Simulation summary

## gaseous La(SH)3, name: tris(sulfanyl)lanthanum
G0W0@ωB97X-D3(BJ)//ωB97X-D3(BJ) results
remark: not checked against measurements
ionization energy of occupied level 1, counted from the highest, degenerate levels grouped: 9.5 eV
ionization energy of occupied level 2, counted from the highest, degenerate levels grouped: 9.8 eV
ionization energy of occupied level 3, counted from the highest, degenerate levels grouped: 9.8 eV
ionization energy of occupied level 4, counted from the highest, degenerate levels grouped: 10.4 eV
ionization energy of occupied level 5, counted from the highest, degenerate levels grouped: 13.6 eV
ionization energy of occupied level 6, counted from the highest, degenerate levels grouped: 21.1 eV

## gaseous Ag(N2), name: (dinitrogen)silver
G0W0@ωB97X-D3(BJ)//ωB97X-D3(BJ) results
remark: not checked against measurements
ionization energy of occupied level 1, counted from the highest, degenerate levels grouped: 7.2 eV
ionization energy of occupied level 2, counted from the highest, degenerate levels grouped: 12.1 eV
ionization energy of occupied level 3, counted from the highest, degenerate levels grouped: 15.7 eV
ionization energy of occupied level 4, counted from the highest, degenerate levels grouped: 16.9 eV
ionization energy of occupied level 5, counted from the highest, degenerate levels grouped: 19.1 eV
ionization energy of occupied level 6, counted from the highest, degenerate levels grouped: 34.8 eV